First-principles data

We ran DFT-r2SCAN on Hf2TiAlC (P4/mmm) and found that its sizes of spin moments (with spin-orbit coupling, Ti) is 0.25 μB.
When LiSrPuTe3 (P21/m) is calculated with r2SCAN+rVV10, the sizes of spin moments (with spin-orbit coupling, Pu) is 4.77 μB.